With DFT-PBEsol, we obtain for a nickel substitutional on ruthenium in RuPd$_{7}$ (space group Fm$\bar{3}$m) (substituted fraction x = 1/4) a lattice constant a of 7.707 Å, a mean distance from the doped site to its 12 nearest neighbours of 2.726 Å and a change in volume per atom of -0.473 %.